Calculated properties

crystal	space group	case	method	remark	result
strained Ge0.875Sn0.125(001)-(2×1):H, lattice-matched in plane to Ge (−1.9%), with the reaction site excluded from the H coverage	-	reaction Cl* + H* → HCl(g) (recombinative desorption) at neighbouring atoms of two dimers in one row (Ge-Cl and Ge-H), 2.56 nm² cell	transition-state theory on HSE06-D3(BJ)//r2SCAN+rVV10	r2SCAN+rVV10 missed its lab check on barriers; one random arrangement of the alloy; the products lie above the transition state; the saddle may be that of another motion	log10 of the rate constant of crossing the barrier in s⁻¹ (300 °C) -3.9; log10 of the rate constant of crossing the barrier in s⁻¹ (400 °C) -1.3; log10 of the rate constant of crossing the barrier in s⁻¹ (500 °C) 0.6
asymmetric 70° intergranular boundary (10 -6 -4 1)/(8 -6 -2 -9) in Ru (hcp)	-	-	RPBE	not checked against measurements	grain boundary energy 2.02 J/m²
amorphous HfO2 with 6.7 OH per nm²	-	reaction Hf(NMe2)4 → HfC8H24N4(H)* (in which the surface's O-H bond parts, with what it took from the surface in brackets; Hf(NMe2)4 = tetrakis(dimethylamido)hafnium) at a full inhibitor layer of bis(dimethylamino)dimethylsilane (bound by SiMe2(NMe2)2 + H* → SiC4H12N* + C2H7N; 1.7 per nm²), less one molecule per cell,, 1.19 nm² cell, gas at 10 Pa	transition-state theory on ωB97M-V//r2SCAN+rVV10	not checked against measurements; one patch of a glass that a learned potential made; other bonds change too; the product can fall back, so it assumes a further step that takes 1 s; with estimated vibrations	log10 of the net rate per site in s⁻¹, ignoring competing reactions (150 °C) 4.1; log10 of the net rate per site in s⁻¹, ignoring competing reactions (250 °C) 4.1; log10 of the net rate per site in s⁻¹, ignoring competing reactions (350 °C) 4.0
amorphous In-Ga-Zn oxide (In:Ga:Zn = 5:1:6)	-	Zn atom (bonded to 4 O; 2.64 Å from the defect) at an O vacancy (charge 0; the missing O was bonded to 2 In and 2 Zn; nearest metals In at 1.4 Å, Zn at 2.2 Å, Zn at 2.6 Å, Zn at 2.6 Å and In at 2.7 Å)	r2SCAN meta-GGA	not checked against measurements; a learned potential made the glass; with the core hole its sign may differ	initial-state Zn 1s binding-energy shift (relative to its element's mean in the defect-free film) 0.15 eV; initial-state Zn 1s binding-energy shift (relative to the same atom without the defect) 0.26 eV
the aqueous cleavage of the Si-N bond of SiH(OH)2-NHSiH3 (a cluster model of silicon nitride) by HF2⁻	-	3 further explicit waters, etchant at 1 mol/L, an alternative to the lowest path found, associative path	DLPNO-CCSD(T)/CBS//B3LYP-D4 plus ωB97M-V/SMD solvation	this method missed its lab check; ωB97M-V's Si-N barriers are far below those from measured etch rates	Gibbs energy barrier at 25 °C (largest rise from the reactants or any minimum reached first) 71.2 kJ/mol
rock-salt lanthanum antimonide	Fm-3m	r2SCAN structure	HSE06 hybrid DFT	without dispersion, so weakly bound layers or chains may lie too far apart; its Fermi surface is small, so slight doping could change this greatly	product ρλ of resistivity and mean free path (constant mean free path) 201 ×10⁻¹⁶ Ω m²
InGaZnO4 (IGZO)	P2/m	Zn-on-Ga antisite defect complexed with interstitial H, Ga and Zn ordered in rows, charge +1, spin 1/2, about C1 symmetry, nucleus: Zn with 4 O at 1.93 to 1.99 Å, 2.48 Å from the atom with the most spin	HSE06 hybrid DFT	-	quadrupole coupling eQVzz/h of ⁶⁷Zn -7.32 MHz; field-gradient asymmetry η 0.66; net spin on the atom (in its Voronoi cell) 0.013 electrons; net s spin on the atom (in its PAW sphere) -0.006 electrons; net p spin on the atom (in its PAW sphere) -0.007 electrons; net d spin on the atom (in its PAW sphere) 0.026 electrons
reactant complex of the gas-phase reaction Si(CH3)2(N(CH3)2)2 + cyclo[OSiH2OSiH2] → Si(CH3)2(N(CH3)2)(OSiH2OSiH2N(CH3)2)	-	singlet; second reactant: a molecular model of a siloxane ring of two Si; surface modeled: silica	PW6B95-D3(BJ)//ωB97X-D3(BJ)	not checked against measurements	enthalpy at 298 K relative to the separated reactants -60.2 kJ/mol
W (tungsten)	Im-3m	free-standing [111] nanowire (d = 0.47 nm), 3 atoms per repeat	r2SCAN meta-GGA	magnetic here, unlike the bulk, perhaps spuriously	mean change in bond length on relaxing from the ideal cut -6.5 %; largest distance between nuclei across the wire 2.3 Å
[Cu(NH2OH)2]⁺ in aqueous solution	-	linear, singlet, ligand bound by 2 amine N, protonated at O on N ×2; ligand, in any protonation state: hydroxylamine	B3LYP-D4/C-PCM with 12 explicit outer waters	-	mean bond length from Cu to the ligand's amine N 1.938 Å; number of hydrogen bonds donated to the outer waters 3; number of hydrogen bonds accepted from the outer waters 3
zinc-blende Ge0.5Si0.5	F-43m	Ge-site Cu, ordered model, charge -1	r2SCAN meta-GGA	rough, as its electronic state depends on the k-points	displacement of Cu from the lattice site 0.05 Å
clean Cu(111) vs. amorphous HfO2 with 6.7 OH/nm²	-	initial uptake of MoO2Cl2 after the inhibitor butylphosphonic acid (100 Pa; a full layer wherever it stays), precursor at 10 Pa	transition-state theory on r2SCAN+rVV10 (no better than guessing on published processes)	this method missed its lab check on sticking probabilities; first steps on ideal surfaces, not a film's selectivity; one patch of a glass that a learned potential made; the limits are for a further step that takes 1 s or no time; this approach missed its lab check on selectivity; uptake on Cu(111) is rough; uptake on HfO2 is rough	lower limit of log10 of the uptake rate on Cu(111) over that on HfO2 (250 °C) -9.4; lower limit of log10 of the uptake rate on Cu(111) over that on HfO2 (400 °C) -10.0; lower limit of log10 of the uptake rate on Cu(111) over that on HfO2 (550 °C) -10.4; upper limit of log10 of the uptake rate on Cu(111) over that on HfO2 (250 °C) -6.4; upper limit of log10 of the uptake rate on Cu(111) over that on HfO2 (400 °C) -4.7; upper limit of log10 of the uptake rate on Cu(111) over that on HfO2 (550 °C) -3.7